DFT results

compound & system & theory & remark & share of the VBM partial charge density in layer 6 from the bottom [%] & vacuum-aligned CBM at fractional position 0.56 along Γ→K (top-side vacuum reference) [eV] & CBM weight on layer 1 from the bottom [%] & CBM weight on layer 2 from the bottom [%] & CBM weight on layer 3 from the bottom [%] & CBM weight on layer 4 from the bottom [%] \\
\hline
a 6-layer stack of WSe2 in AbA BcB CaC BcB CaC BcB stacking & sites lettered from the bottom, anions in capitals & HSE06 on r2SCAN+rVV10 geometries & not checked against measurements & 4 & -3.590 & 11 & 22 & 24 & 26 \\